Computed values

formula & space group & case & method & mean O 1s BE (with core hole) [eV] & maximum O 1s BE difference between sites [eV] \\
\hline
Nb$_2$SrBaO$_6$ & No. 123 & element: O & r2SCAN, with a core hole & 531.04 & 0.13 \\
Sr2CaSbO6 & P21/c & element: O & r2SCAN, with a core hole & 526.65 & 0.07 \\